Calculated properties

Q: What does DFT-r2SCAN give for FeCrO3 (R3c)?
A: The ρ_calc is 5.29 g/cm3, the energy relative to competing phases is 11 meV per atom and the cohesive energy is 5.38 eV/atom.
As measured, FeCrO3 (R-3c) has a density of 5 g/cm³.

Task: estimate the DFT-r2SCAN result for tetragonal AgZn2AlS4 (I-42m).
Answer: volume per atom 20.4 Å³ per atom

Task: estimate the DFT-r2SCAN result for tetragonal LaFe9Si4(211) (I4/mcm).
Answer: specific surface energy 1.96 J/m²

Q: What does DFT-r2SCAN give for GeSeS (I212121)?
A: The net magnetic moment μ is 0.00 Bohr magnetons per atom.

Q: What does r2SCAN+U give for orthorhombic cobalt dititanate (Cmcm)?
A: The ρ_calc is 4.24 g/cm3 and the energy relative to competing phases is -5 meV per atom.

Q: What does DFT-r2SCAN give for AcNiGa3 (I4mm)?
A: The ρ_calc is 8.29 g/cm3, the energy relative to competing phases is 18 meV per atom, the cohesive energy is 3.94 eV/atom and the D(EF) is 0.47 per eV per atom.

Q: What does DFT-r2SCAN give for monoclinic Ti5TaC6(131) (C2/m)?
A: The specific surface energy is 1.71 J/m².

Task: estimate the DFT-r2SCAN result for Nd3Te4 (I-43d).
Answer: formation enthalpy -1.68 eV/atom

Task: estimate the DFT-r2SCAN result for trigonal Sc3Co8Sn (P3m1) (remark: not an altermagnet).
Answer: current spin polarization P (maximized over direction) 0.00 %, maximum altermagnetic spin splitting 0.00 eV and mean altermagnetic spin-splitting energy ⟨ΔE⟩ 0.000 eV

Task: estimate the DFT-r2SCAN result for tetragonal Ti4MnRu3 (P4/mmm) (NM calculation).
Answer: compression modulus 221 GPa

Q: What does DFT-r2SCAN give for rhombohedral SrY2Rh9 (R-3m)?
A: The formation enthalpy is -0.47 eV/atom.

Task: estimate the AFQMC on cohesion (against r2SCAN) result for Ba2InSbO6 (Fm-3m).
Answer: AFQMC correction to E_coh 0.00 eV/atom

Q: What does DFT-r2SCAN give for tetragonal Cr5B2P (I4/mcm)?
A: The volume per atom is 10.1 Å³ per atom.

Q: What does DFT-r2SCAN give for orthorhombic BaPdIn3 (Cmcm)?
A: The modulus of elasticity in shear is 23 GPa and the Young's modulus of elasticity is 60 GPa.

Task: estimate the r2SCAN+rVV10 result for orthorhombic Cs2PdAs2 (Cmcm).
Answer: volume per atom 33.9 Å³ per atom

Task: estimate the the RPA on formation and cohesion (on r2SCAN's orbitals) result for trigonal KSbTeO6 (P-31c).
Answer: random-phase-approximation (RPA) formation energy -1.52 eV/atom